Simulation summary

orthorhombic CoNi(001) surface [Pmmn], t$_{film}$ = 12.8 Å / DFT-PBEsol / DOS within ~0.2 eV of E$_{F}$ 1.200 states/eV per atom / spin polarization near E$_{F}$ -75.31 % / largest local spin magnetic moment μ$_{spin}$ 1.951 μB
orthorhombic CN$_{2}$Zr$_{3}$(010) surface [Immm], t$_{film}$ = 9.3 Å / DFT-PBEsol / DOS within ~0.2 eV of E$_{F}$ 0.243 states/eV per atom
tetragonal N$_{3}$Ta$_{2}$Ti(001) surface [I4/mmm], t$_{film}$ = 19.5 Å / DFT (LDA) / DOS within ~0.2 eV of E$_{F}$ 0.434 states/eV per atom
rhombohedral ordered Hf$_{0.5}$Zr$_{0.5}$C [R$\bar{3}$m] / DFT-PBEsol / DOS within ~0.2 eV of E$_{F}$ 0.149 states/eV per atom
NiFe [P2/m], (001) surface, 14.4 Å film / DFT-PBE / DOS within ~0.2 eV of E$_{F}$ 0.899 states/eV per atom / spin polarization near E$_{F}$ -63.53 % / largest local spin magnetic moment μ$_{spin}$ 2.804 μB
Cu2Sb-type MnAlGe [P4/nmm], (100) surface, 5.8 Å film / DFT-PBEsol / DOS within ~0.2 eV of E$_{F}$ 0.796 states/eV per atom / spin polarization near E$_{F}$ -22.41 % / largest local spin magnetic moment μ$_{spin}$ 2.415 μB
monoclinic GeMoSi$_{5}$W$_{2}$(010) surface [Cm], t$_{film}$ = 4.6 Å / DFT-r2SCAN / DOS within ~0.2 eV of E$_{F}$ 0.486 states/eV per atom
trigonal As$_{3}$Cl$_{3}$Mn$_{2}$P$_{2}$ [P31m], free-standing 2D crystal, 2 monolayers / DFT-PBEsol / DOS within ~0.2 eV of E$_{F}$ 0.235 states/eV per atom / spin polarization near E$_{F}$ 2.63 % / largest local spin magnetic moment μ$_{spin}$ 3.873 μB
L12 LaPd3 [Pm-3m], (111) surface, 4.9 Å film / DFT-PBE / DOS within ~0.2 eV of E$_{F}$ 0.336 states/eV per atom
orthorhombic NbSi$_{2}$Ti(010) surface [Cmmm], t$_{film}$ = 4.5 Å / DFT (LDA) / DOS within ~0.2 eV of E$_{F}$ 0.646 states/eV per atom
Au$_{3}$Pd, (111)-oriented film, approximately 9 Å thick / DFT (LDA) (remark: doubtful) / DOS within ~0.2 eV of E$_{F}$ 0.404 states/eV per atom
trigonal C$_{3}$NbTa$_{2}$(10$\bar{1}$0) surface [P$\bar{3}$m1], t$_{film}$ = 11.0 Å / optB88-vdW / DOS within ~0.2 eV of E$_{F}$ 0.421 states/eV per atom
Re2B [I4/mcm], (101) surface, 8.7 Å film / DFT (LDA) / DOS within ~0.2 eV of E$_{F}$ 0.648 states/eV per atom
rock-salt TiN [Fm-3m], (001) surface, 14.9 Å film / DFT-PBE / DOS within ~0.2 eV of E$_{F}$ 0.472 states/eV per atom
IrCoCdSi [P4mm], (110) surface, 6.0 Å film / DFT (LDA) / DOS within ~0.2 eV of E$_{F}$ 0.952 states/eV per atom / spin polarization near E$_{F}$ -19.69 % / largest local spin magnetic moment μ$_{spin}$ 0.269 μB
bcc tungsten(111) surface, t$_{film}$ = 7.3 Å / WC / DOS within ~0.2 eV of E$_{F}$ 0.870 states/eV per atom